{"formula": "the reaction Mo(OH)Cl4* → MoOCl4* + H* on Mo(321)", "xc": "rev-vdW-DF2", "O-H bond length in the transition state (breaking bond) [Å]": 1.26, "ν_imag of the transition state (magnitude, slab frozen) [cm-1]": 1523, "net charge on the adsorbate at the saddle point (Bader partitioning) [e]": -2.00, "zero-point energy contribution to the forward activation barrier [eV]": -0.21}
{"formula": "amorphous Al2O3 with 7.2 OH per nm²", "case": "phenylphosphonic acid adsorbed, 1.11 nm² cell", "xc": "HSE06-D3(BJ)//r²SCAN+rVV10", "remark": "not checked against measurements; includes a surface proton's move; one patch of a glass that a learned potential made; the slab has a lower form", "molecular E_ads, negative for exothermic adsorption [eV]": -2.55}
{"formula": "Al3Sc", "sg": "Pm-3m", "case": "Ge on Sc's site at the antiphase boundary on (111), with a shift of 1/2[1-10]", "xc": "PBEsol on rescaled r²SCAN geometries (VASP)", "remark": "not checked against measurements; the reference site may not be converged", "E_seg at the site nearest the fault plane, negative for binding [eV]": -0.958}
{"formula": "rutile-phase TiO2 containing 2 Sc in place of Ti and 2 F in place of O per 8 formula units", "case": "stress-free P1 phase, most stable arrangement tested, ideal rutile frame with a ≤ b, single-domain state at fixed strain and 0 K", "xc": "GGA-PBEsol", "remark": "the same calculation in r2SCAN+rVV10 missed its lab check; the cell is polar, so this may be a frozen ferroelectric's response; undoped rutile TiO2 comes out much too soft", "smallest eigenvalue of the static dielectric tensor": 45.3, "median eigenvalue of the static permittivity tensor ε_s": 73.5, "largest principal static dielectric constant": 78.7}
{"formula": "H-free a-SiO_xC_y with 9 at.% C (cell composition Si42C10O64)", "case": "one H2O molecule, saddle-point configuration at one model cell's migration bottleneck, inside a ring containing 7 Si, 2 C and 5 O, centre 1.54 Å from the nearest atom of the guest-free glass, minimum guest–host distance 1.69 Å (H–O)", "xc": "r²SCAN+rVV10", "remark": "the glass is a bond-switching model; for the intact gas, which may also react with the glass", "Bader charge q_mol of the molecule [e]": -0.01, "r_max (longest bond in the molecule) [Å]": 0.977, "max. glass-atom displacement [Å]": 0.95, "glass strain energy [eV]": 1.21}
{"formula": "clean RuAl(110)", "case": "P atom (in HP; bonded to H, and to 2 Ru of the surface) of reacted PH3 (split into HP (on Ru) and 2 × H (on Ru)), θ = 1.00 nm⁻²", "xc": "r²SCAN on r²SCAN+rVV10 geometries", "remark": "other products may be lower", "Bader atomic charge q(P) in the electronic ground state [e]": 0.17, "Bader charge on P in the core-hole state, including the charge of the hole [e]": -0.46, "number of electrons gained by the adsorbate on core-hole formation from Bader analysis, which overestimates the charge transfer": 1.18}
{"formula": "solid W(C2HF2N)(CO)5 (C2HF2N has SMILES [C-]#[N+]C(F)F)", "case": "hypothetical molecular crystal built by substitution into the Cr analogue's structure, P-1, 2 f.u. per primitive cell", "xc": "rev-vdW-DF2", "remark": "this method missed its lab check on differences between like compounds; melting and decomposition are ignored; this method overstates metal-organics' vapor pressures, on average over tenfold; a very soft mode may overstate the entropy and pressure; this functional's sublimation energies depend on the pseudopotentials", "base-10 logarithm of the vapor pressure in Pa at -50 °C": -1.4, "base-10 logarithm of the vapor pressure in Pa at 0 °C": 2.4, "base-10 logarithm of the vapor pressure in Pa at 25 °C": 3.8, "base-10 logarithm of the vapor pressure in Pa at 50 °C": 5.0, "subl. temp. (VP = 1 mmHg) [K]": 269}
{"formula": "aqueous conversion of [NbO(C6H5O2)(OH)2(H2O)] (distorted octahedral, singlet, ligand bound by 1 phenolic O and 1 phenolic OH, protonated at coordinated phenolic O) to [NbO(C6H5O2)(OH)2(H2O)2] (octahedral, singlet, ligand bound by 1 phenolic O, protonated at phenolic O)", "case": "balanced by liquid water; ligand, in any protonation state: catecholate", "xc": "ωB97M-V/SMD//B3LYP-D4 with no outer waters", "remark": "not checked against measurements", "standard Gibbs energy change at 25 °C [kJ/mol]": 8.8}